Within LAK, trigonal Ti2NbMoN4 (space group P-3m1) is found to have a DOS within ~0.4 eV of EF of 0.570 states/eV per atom.